Simulation summary

compound; symmetry; case; functional; average outward movement of the atoms coordinating the defect site [Å]; maximum host-atom displacement [Å]
Ti4CuAl; #123; Cu_Ti^× (next to 4 Al and 8 Ti), periodic cell with 24 atoms; DFT-r2SCAN; -0.052; 0.105
GaAl3As3Sb; #156; V_As^× (next to 3 Al and 1 Ga), periodic cell with 32 atoms; DFT-r2SCAN; -0.118; 0.510